When C<sub>30</sub>H<sub>22</sub>Cl<sub>6</sub>N<sub>6</sub>Pd [P-1] is calculated with r²SCAN+rVV10, the electron density-of-states effective mass is 6.9 m_0, the 300 K effective density of conduction-band states N<sub>C</sub> is 4.6e+20 per cm³, the CB1–CB2 separation is 0.01 eV, the hole mass is 8.9 m_0, the density-of-states mass m<sub>d</sub>* for holes is 5.6 m_0 and the 300 K effective density of valence-band states N<sub>V</sub> is 3.3e+20 per cm³. When BaAg<sub>2</sub>Se<sub>2</sub> [P-3m1] is calculated with r²SCAN+rVV10, the electron density-of-states effective mass is 0.16 m_0, the 300 K effective density of conduction-band states N<sub>C</sub> is 1.5e+18 per cm³, the CB1–CB2 separation is 1.40 eV, the hole mass is 0.64 m_0, the density-of-states mass m<sub>d</sub>* for holes is 1.2 m_0 and the 300 K effective density of valence-band states N<sub>V</sub> is 3.3e+19 per cm³.